Simulation summary

| formula | space group | method | result |
|---|---|---|---|
| Ga3As2P | Imm2 | HSE06 | calculated smallest direct gap 1.71 eV; theoretical density 4.90 g/cc; formation energy with respect to competing phases 6 meV/atom |
| PdIn2SiSe6 | P2/c | r²SCAN+rVV10 | theoretical density 5.39 g/cc; formation energy with respect to competing phases -4 meV/atom; cohesive energy of the solid 3.65 eV per atom |
| Mg2Fe2Se5 | Pmmn | r²SCAN+rVV10 | formation energy per atom -0.80 eV per atom |
| Mg3Ru2In5 | Pmm2 | r²SCAN | V/N 21.5 A^3/atom |